We ran r2SCAN+U+rVV10 on CoBiTlCl6 in P312 and found that its distance to the convex hull is 48 meV atom⁻¹, its mass density is 4.27 g/cc and its formation energy with SOC is -1.027 eV per atom. When CoCrBaP2 in I-4m2 is calculated with r²SCAN, the volume-normalized absorption cross section of a small nanosphere in water (400–700 nm) is 16 μm²/μm³ and the volume-normalized absorption cross section of a small nanosphere in water (700–1350 nm) is 6.1 μm²/μm³. When In2RhNi in P4/mmm is calculated with r²SCAN, the bulk modulus K is 153 GPa. We ran r2SCAN shifted to the HSE06 gap on RuSr2O5 in Pnma and found that its RI (long-wavelength limit) is 2.66, its high-frequency dielectric constant ε_∞ is 7.05, its 589 nm refractive index is 1.87, its zero-frequency electronic birefringence Δn(0) is 0.241, its optical anisotropy Δn (589 nm) is 1.123 and its direct absorption onset at α = 1 μm⁻¹ is 1.54 eV. We ran r²SCAN on AuIrHf2 in P4/mmm and found that its electron occupation of the 5d subshell per hafnium atom is 3.0, its occupied Hf 5d band center relative to the Fermi level is -3.18 eV, its electron occupation of the 5d subshell per iridium atom is 7.9, its occupied Ir 5d band center relative to the Fermi level is -3.69 eV, its electron occupation of the 5d subshell per gold atom is 9.5 and its occupied Au 5d band center relative to the Fermi level is -5.46 eV. When AlPd8Mg2 in C2/m is calculated with r²SCAN, the CIELAB lightness L* is 81, the CIELAB a* (+ red, − green) is 1, the CIELAB b* is 4 and the C* (CIELAB color) is 4. We ran r²SCAN on Hf3CoGa3 in C2/m and found that its NN Co–Ga separation is 2.35 angstrom, its d_NN(Ga–Ga) is 2.50 angstrom, its NN Hf–Ga separation is 2.74 angstrom and its NN Hf–Co separation is 2.76 angstrom. We ran r²SCAN on CuZr3Hf3Sb2 in P-62m and found that its atomic volume is 21.2 Å^3/atom. We ran r2SCAN+rVV10 on BCl3 in P63/m and found that its modulus of rigidity (G) is 5.1 GPa, its E is 12.7 GPa, its ν is 0.24, its mass density is 1.96 g/cc, its bulk modulus of elasticity is 8.1 GPa and its universal anisotropy factor A_U is 0.78. Experiment gives BCl3 (hexagonal, P63) a density of 1.8 g/cm³ (calculated from unit cell). When OsCuBaO6 in C2 is calculated with r2SCAN shifted to the HSE06 gap, the n(589 nm) at 19° from the a axis is 2.03, the RI at 589 nm (23° from the c axis) is 2.51 and the refractive index along the b axis at 589 nm is 3.08. When Al2SrBa2Si2 in Immm is calculated with r²SCAN, the ε″ (interband, 3 eV) is 13 and the ε″ (interband, 5 eV) is 6.4. When Sn2NbSc3C2 in P3m1 is calculated with r²SCAN, the volume-normalized absorption cross section of a small nanosphere in water (400–700 nm) is 15 μm²/μm³ and the volume-normalized absorption cross section of a small nanosphere in water (700–1350 nm) is 4.7 μm²/μm³. When Ga3RhNi4Y2 in P-4m2 is calculated with r²SCAN, the atomic volume is 15.7 Å^3/atom. When OsWV2 in Fm-3m is calculated with r²SCAN, the Re(ε) at 633 nm is 5.2 and the absorptive part ε_2 of the complex permittivity for 633 nm light is 29. When VCdNaCl6 in P-31c is calculated with r2SCAN+U+rVV10, the distance to the convex hull is 7 meV atom⁻¹ and the mass density is 3.11 g/cc. We ran r²SCAN on MnErSi in Pnma and found that its partial DOS of Er 5d states at E_F per eV and Er atom is 0.97, its partial DOS of Mn 3d states at E_F per eV and Mn atom is 0.88 and its partial DOS of Si 3p states at E_F per eV and Si atom is 0.16.